With HSE06 on r2SCAN geometries, we obtain for an In atom (with a share of the trapped electrons; neighbours O at 2.11, 2.15, 2.18, 2.35 and 2.38 Å; nearest metal Zn at 2.71 Å; 1.97 Å from the defect) at an O vacancy (charge 0; the missing O was bonded to 3 In and 1 Zn; nearest metals Zn at 1.6 Å, In at 2.0 Å, In at 2.3 Å, In at 2.5 Å and Zn at 3.0 Å) in amorphous InGaZnO4 (remark: such values missed their lab check, which had only other elements; a learned potential made the glass) a ¹¹⁵In quadrupole coupling C_Q (eQV_zz/h) of -151 MHz and an EFG asymmetry parameter η of 0.57.
With transition-state theory on optB88-vdW//r2SCAN+rVV10, we obtain for the reaction SiH(NMe2)3 → Si(NMe2)3* + H* (SiH(NMe2)3 = tris(dimethylamino)silane) on clean (0001) facet of Ru (1.01 nm² cell, gas at 10 Pa) (remark: r2SCAN+rVV10 missed its lab check on sticking probabilities; an upper limit; no saddle was found) a base-10 logarithm of the reactive sticking coefficient, 250 °C of 0.0.
Calculations on an inhibitor layer of 1,3-dimethylimidazol-2-ylidene (bound by IMe + H* → C5H9N2*) on non-crystalline SiO2 with 4.1 surface OH groups per square nanometer (1.45 nm² cell) with HSE06-D3(BJ)//r2SCAN+rVV10 (remark: r2SCAN+rVV10 missed its lab check on layers' densities and losses; one more molecule would fit; one patch of a glass that a learned potential made; the slab has a lower form) yield a full-layer coverage, until sites run out or further molecules gain over 0.6 eV less than the first of 0.7 molecules per nm².
With r2SCAN+rVV10, we obtain for Br2 on fluorinated m-HfO2(-111), surface F density 18.3 × 10¹⁴ cm⁻² (coverage 0.76 per nm², intact) (remark: the surface is metastable, as it has a lower form) a shortest bond from adsorbate Br to surface Hf of 3.42 angstrom and a largest change in d(Br–Br) from the free to the adsorbed molecule of 0.004 angstrom.